DFT results

Task: estimate the r²SCAN result for SrNbRuAs2 (space group I-4m2).
Answer: Vzz at the Sr nucleus -3.61 ×10²¹ V/m², strontium electric field gradient (EFG) asymmetry parameter 0.00, magnitude of the Sr quadrupole coupling constant 26.6 MHz, highest pure quadrupole resonance frequency of strontium 4.43 MHz, Vzz at the Nb nucleus 8.28 ×10²¹ V/m² and niobium electric field gradient (EFG) asymmetry parameter 0.00